Simulation summary

With LDA, we obtain for Mo4Se10Ta [P1, triclinic] (P = 3 GPa) a density of states within about 0.4 eV of the Fermi level of 0.321 states/eV per atom.

With HISS, we obtain for Bi9Cd4Sr9 [Pbam, orthorhombic] ((010) plane strained biaxially by +2%) a density of states within about 0.4 eV of the Fermi level of 0.246 states/eV per atom, an energy relative to the unstrained cell of 5.278 meV/atom and a mean in-plane stress, positive in tension of 1.161 GPa.